compound; case; method; remark; Te 3d XPS chemical shift vs. Te on the Si site (q = +2) [eV]; initial-state contribution to the Te 3d core-level shift relative to substitutional Te on the Si site in charge state +2 [eV]; Te 3d XPS shift due to final-state effects (referenced to tellurium substituting for silicon in the +2 charge state) [eV]
diamond cubic silicon; single vacancy paired with Te on a lattice site, charge -2, atom: Te with 6 Si at 2.86 Å, part of the defect; r2SCAN ΔSCF; "such values missed their lab check, which had only other elements; one k-point can split like atoms by about 0.3 eV"; -2.04; -1.89; -0.15